Computed values

[PET-OMat-S (machine-learned potential)] Ga2Al4PAs5 (P3m1): elastic constant C44 = 36.12 GPa
[GGA-PBEsol] zirconium germanate (Cmmm, No. 65): hole mass (harmonic mean over directions) = 1.697 m_e, shear modulus (Hill average) = 107.0 GPa, Young's modulus (Hill average) = 275.9 GPa, Poisson's ratio (Hill average) = 0.289, longitudinal speed of sound in a polycrystal = 7.978 km/s